Q: What does r2SCAN+rVV10 give for one H2 molecule in hydrogenated amorphous silicon carbonitride (a-SiCN:H, 21 at.% H, Si46N32C26H28 cell) (saddle point at one simulation cell's bottleneck, Si9C4N5 ring, centered 1.55 Å from the closest atom of the pristine glass, closest contact H···H = 1.71 Å) (remark: the glass is a bond-switching model; for the intact gas, which may also react with the glass)?
A: The total Bader charge of the molecule is -0.01 e, the internuclear distance of the molecule's bond is 0.738 Å, the maximum host-atom displacement is 0.60 Å and the host strain energy is 0.21 eV.

Task: estimate the B3LYP-D4/C-PCM result for the third intermediate in the aqueous cleavage of the Si-O bond of SiF3-OSO2OH (a cluster model of SiO2 in sulfuric acid) by acid hydrolysis with H3O⁺ (3 further explicit waters, etchant at 1 mol/L, associative path; at this point: adduct).
Answer: Si-O bond distance (bond to the leaving group) 1.852 Å

Task: estimate the RPBE result for hydrogen at an interstitial site in Ge (at the measured lattice, charge -1, C3v symmetry, local vibrational mode: the 2nd highest of 2, a bend or wag of H across its bond to Ge, 2-fold degenerate) (remark: the cell may be too small).
Answer: harmonic wavenumber for a supercell of 64 lattice sites with single-k-point sampling 725 1/cm

Q: What does CCSD(T)//PBE0-D3(BJ) give for the gas-phase reaction Ta(NtBu)Cl3 → Ta(NtBu)Cl2 + Cl?
A: The ΔH_diss(298 K) of the bond is 470.5 kJ mol⁻¹.

Task: estimate the PBEsol ΔSCF on r2SCAN+rVV10 geometries result for a C atom (bonded to 3 H and C; C-C 1.52 Å) of intact adsorbed Ru(EtCp)2 on bare Ir(111) (coverage 0.98 per nm²) (remark: its lab check passed, but had no case like this; partly dissociated, with a bond stretched by over 18%; at best metastable, as a reacted form is lower; the hole is probably overscreened in this small cell).
Answer: C 1s core-electron binding energy (CEBE) from EF on a scale anchored to one measured line 284.58 eV

Task: estimate the RPBE result for LiTaO3 (R3c) (LiNbO3-type structure, in tension along [10-11], other stresses relaxed) (remark: not checked against measurements; the structure may change to another form before the highest stress; the functionals may not fail in the same way; in r2SCAN an instability sets in before the peak).
Answer: engineering strain corresponding to the ideal tensile strength 16 %

Task: estimate the HSE06 result for antimony adatom on a single layer of GaS in vacuum, with no substrate (remark: not checked against measurements).
Answer: neutral-state formation energy with the Sb chemical potential set to elemental solid Sb 2.48 eV

Task: estimate the LDA + Landauer transport result for fcc Cu Σ5 (310)[001] symmetric tilt grain boundary with Mo segregant (substitutional (Cu replaced), solute loading 4.95 atoms per nm²) (remark: the same calculation in r2SCAN missed its lab check on pure metals' clean boundaries; what a magnetic solute adds depends strongly on the functional; the functionals differ on the solute's moment; may not be converged; its magnetic state is unsure).
Answer: RA_doped − RA_clean 0.741 fΩ m², specific resistance 0.889 fΩ m², electron reflection coefficient R (mean) 50.5 % and Landauer conductance divided by cross-sectional area 0.5683 ×10¹⁵ S/m²

Q: What does HSE06 on r2SCAN geometries give for an O atom (bonded to 2 Ga and 1 Zn; 3.32 Å from the defect) (the lower in coupling of 2 such) at an O vacancy holding one H (charge -1; as H on metal; the missing O was bonded to 3 Ga; nearest metals Ga at 1.3 Å, Ga at 2.0 Å, Ga at 2.4 Å, Ga at 3.0 Å and Ga at 3.5 Å) in amorphous Ga-Zn oxide (Ga:Zn = 5:1) (remark: such values missed their lab check; a learned potential made the glass; metals trap two of the electrons, and in HSE06 such forms are almost never as stable as charge +1)?
A: The ¹⁷O quadrupole coupling C_Q (eQV_zz/h) is 4.67 MHz.

Task: estimate the PBEsol on HSE06 geometries result for Ni on Si's site in diamond cubic Si (Fd-3m) (charge -2, spin 1, about C3v symmetry, nucleus: Si with 1 Ni at 2.26 Å and 3 Si at 2.33 to 2.34 Å, 2.26 Å from the atom with the most spin).
Answer: Voronoi atomic spin population ρ 0.059 electrons

Task: estimate the HSE06 result for oxygen interstitial (O_i) in amorphous In2O3 (site relaxing to a peroxide at q = 0, d(O–In) = 2.16, 2.22 Å on the first O and 2.11, 2.33, 2.53 Å on the second) (remark: a learned potential made the glass; not checked against measurements, and a related check on crystals missed; a single hole may be bound too weakly; one site in one model).
Answer: correlation energy U including structural relaxation -0.73 eV

Task: estimate the transition-state theory on rev-vdW-DF2//r2SCAN+rVV10 (no better than guessing on published processes) result for the initial uptake of tricarbonyl(trimethylenemethane)ruthenium after the inhibitor acetic acid (100 Pa; a layer with a one-molecule gap in each cell wherever it stays) on bare TiN(100) vs. amorphous SiO2 (4.1 OH nm⁻²) (precursor supplied at 10 Pa) (remark: this method missed its lab check on sticking probabilities; first steps on ideal surfaces, not a film's selectivity; one patch of a glass that a learned potential made; the limits are for a further step that takes 1 s or no time; the reference surface relaxed to a lower form; the slab has a lower form; this approach missed its lab check on selectivity; uptake on TiN(100) is rough).
Answer: lower limit of log10 of the uptake rate on TiN(100) over that on SiO2 at 150 °C -4.7 and upper estimate of the log10 relative uptake rate, TiN (100) versus SiO2, at 150 °C 9.7

Q: What does DD-r2SCAN give for a nitrogen-on-oxygen substitution in alpha-quartz SiO2 (most stable geometry for each charge state) (remark: not checked against measurements)?
A: The lowest diagonal component of the elastic dipole tensor in its principal axes, for charge state -1 and a Fermi level at the valence band edge (positive if it swells the crystal) is -1.2 eV, the elastic dipole P_mid (intermediate eigenvalue, positive for outward expansion of the crystal), charge -1, EF = VBM is 0.6 eV and the largest elastic dipole eigenvalue at charge -1, Fermi energy at the valence-band maximum (positive if the lattice expands) is 3.5 eV.

Q: What does rev-vdW-DF2 give for antiparallel 2L PtSe2 at the AbC AcB → AbC BaC sliding midpoint (in-plane lattice strained +4% along both axes, site letters run upward, cations lowercase and anions uppercase) (remark: not checked against measurements; sensitive to the choice of valence shells)?
A: The total energy minus that of the AbC AcB-stacked structure is 35.33 meV per unit cell and the vdW gap d_vdW (atomic plane to atomic plane) is 2.812 Å.

Q: What does r2SCAN+rVV10 give for B2H6 on hydroxyl-covered monoclinic HfO2 (-111) with μ1-OH, bridging OH and H2O densities of 2.3, 2.3 and 2.3 nm⁻², respectively (molecular adsorption, coverage 0.76 nm⁻²)?
A: The length of the shortest adsorbate-to-surface H-Hf bond is 2.42 Å and the maximum change in B–H bond length upon adsorption is 0.016 Å.

Task: estimate the r2SCAN-D4//ωB97X-D3(BJ) result for the reaction FeI(CO)(g) + e⁻ → FeI⁻(g) + CO⁺(g) + e⁻ (remark: not checked against measurements).
Answer: thermochemical threshold at 0 K 14.23 eV